DFT results

* Ba2AlNbO6 in P4/mmm, neutral Nb vacancy, 40-atom cell: r2SCAN mean outward NN displacement Δr around the defect 0.239 Å, greatest distance moved by any host atom 0.484 Å
* Hf3Se4Te2 in C2/m, neutral hafnium vacancy (next to 3 Se and 3 Te), 27-atom cell: r²SCAN+D3(BJ) mean outward NN displacement Δr around the defect -0.237 Å, greatest distance moved by any host atom 1.938 Å
* Ba4BiOTe in P21/m, neutral barium vacancy (14-fold site), 28-atom cell: r2SCAN mean outward NN displacement Δr around the defect 0.117 Å, greatest distance moved by any host atom 0.370 Å
* TlIO3 in R3m, neutral I-on-Tl antisite, 45-atom cell: r2SCAN mean outward NN displacement Δr around the defect 0.101 Å, greatest distance moved by any host atom 0.439 Å
* Mo5NbW2 in I4/mmm, neutral niobium-on-tungsten antisite, 32-atom cell: r2SCAN mean outward NN displacement Δr around the defect 0.018 Å, greatest distance moved by any host atom 0.018 Å
* Pd8SSi2 in P-1, neutral palladium vacancy (13-fold site), 33-atom cell: r2SCAN mean outward NN displacement Δr around the defect -0.097 Å, greatest distance moved by any host atom 0.938 Å
* Ge6SSnTe6 in Cm, neutral germanium vacancy (site 5 of 6), 42-atom cell: r2SCAN mean outward NN displacement Δr around the defect 0.022 Å, greatest distance moved by any host atom 0.415 Å
* ordered PtSe1.8Te0.2 in P3m1, neutral selenium vacancy (site 6 of 9), 60-atom cell: r²SCAN+D3(BJ) mean outward NN displacement Δr around the defect 0.062 Å, greatest distance moved by any host atom 0.150 Å